We ran rev-vdW-DF2//r2SCAN+rVV10 on the etch step (*CH2)(*O)2SiF + HF(g) + NH3(g) → (*CH2)(*O)SiF2 + *OH + NH3(g) (HF breaking the Si-O back bond, with NH3 as the proton's relay; CH2 in place of one of the site's O neighbours) on α-cristobalite SiO2(101) with 4.9 single silanols per nm² (1.63 nm² cell) (remark: r2SCAN+rVV10 missed its lab check on barriers) and found that its transition-state energy minus the sum of the isolated reactant energies is -0.36 eV and its reverse barrier height (from an intermediate state) is 0.11 eV.
When the reaction HfCp2Cl2 → Hf(C5H5)2Cl* + Cl* (HfCp2Cl2 = dichlorobis(cyclopentadienyl)hafnium) at a full inhibitor layer of (dimethylamino)trimethylsilane (bound by SiMe3(NMe2) → SiC5H14N* + ½ H2; 1.9 per nm²), less one molecule per cell, on bare Ru(0001) (1.57 nm² cell) is calculated with rev-vdW-DF2//r2SCAN+rVV10 (remark: not checked against measurements; from a constrained structure, not a true saddle), the transition-state level, with the zero of energy at the separated reactants is -0.95 eV, the E_a from the adsorbed state is 0.50 eV and the shift of the transition-state energy by the inhibitor, inhibited less uninhibited surface, each at its best site is 0.78 eV.
When the reaction [C8H17O3P]H* + MoCl5 → [C8H17O3P]MoCl4* + HCl at a full inhibitor layer of octylphosphonic acid (bound by OctPO3H2 + NH2* → PC8H18O3* + NH3; 4.3 per nm²), less one molecule per cell, on amorphous Si3N4 with 4.3 NH2 and 4.3 NH per nm² (1.16 nm² cell) is calculated with r2SCAN+rVV10 (remark: not checked against measurements; an unconfirmed saddle; its edge-sharing tetrahedra may be unusually reactive; one patch of a glass that a learned potential made; the reference layer relaxed to a lower form; the slab has a lower form), the transition-state level, with the zero of energy at the separated reactants is 0.46 eV and the E_a from the adsorbed state is 0.97 eV.
When the reaction MoCl5 → MoCl4* + Cl* at a full inhibitor layer of pyrrole (bound by pyrrole + OH* → C4H4N* + H2O; 2.7 per nm²) on amorphous Al2O3 with 7.2 OH per nm² (1.11 nm² cell) is calculated with HSE06-D3(BJ)//r2SCAN+rVV10 (remark: not checked against measurements; its electronic state is in doubt; one patch of a glass that a learned potential made; the slab has a lower form), the transition-state level, with the zero of energy at the separated reactants is -0.44 eV, the E_a from the adsorbed state is 1.27 eV and the shift of the transition-state energy by the inhibitor, inhibited less uninhibited surface, each at its best site is 1.52 eV.